{"compound": "the reaction N2H4* → 2 NH2* on Rh(111) precovered with 1.3 (Cp) per nm²", "system": "1.57 nm² cell", "method": "RPBE//rev-vdW-DF2", "remark": "the clean surface's cell may differ in width", "change in apparent activation energy relative to the clean surface, both measured from the gas phase [eV]": 0.24}
{"compound": "conversion of adsorbed HCOOH to adsorbed HCOO plus adsorbed hydrogen on Ru(0001) covered beforehand by 1.3 hfac per nm²", "system": "1.59 nm² cell, hfac: hexafluoroacetylacetonate", "method": "rev-vdW-DF2", "remark": "this method missed its lab check on clean surfaces' barriers; the clean surface's cell may differ in width", "change in apparent activation energy relative to the clean surface, both measured from the gas phase [eV]": -0.07}
{"compound": "the reaction HCOOH* → CHOH* + O* on Ir(111) precovered with 2.5 Me-amd per nm²", "system": "1.61 nm² cell, Me-amd: N,N'-dimethylacetamidinate", "method": "r2SCAN+rVV10//rev-vdW-DF2", "remark": "the same calculation in rev-vdW-DF2 missed its lab check on clean surfaces' barriers; it binds differently on the clean surface; the clean surface's cell may differ in width", "change in apparent activation energy relative to the clean surface, both measured from the gas phase [eV]": -0.06}
{"compound": "transfer of one hydrogen atom from SiH3Cl* to the surface, leaving SiH2Cl*, on NiSi(111) (Ni/Si-terminated, 8.6 preadsorbed CO/nm²)", "system": "surface cell area 1.16 nm²", "method": "RPBE//rev-vdW-DF2", "remark": "the surface itself rearranges; the clean surface's value is doubtful; it binds differently on the clean surface", "change in apparent activation energy relative to the clean surface, both measured from the gas phase [eV]": 1.31}